DFT (PBE) run on BiCuOTe (space group P4/nmm), nickel-on-copper substitution, substituted fraction x = 1/8 finished: a-axis lattice constant = 4.042 Å, cell length c = 9.801 Å, avg. dopant–NN distance (8 neighbors) = 2.726 Å, volume change per atom = -0.218 %
DFT (PBEsol) run on wurtzite mercuric sulfide finished: a-axis lattice constant = 4.163 Å, cell length c = 6.786 Å, density = 7.585 g/cm3, average distance from each atom to its closest neighbor = 2.545 Å, average distance from Hg to its 4 nearest neighbors = 2.548 Å [experiment: HgS (cinnabar, P3121): density = 8.12 g/cm³ (293 K)]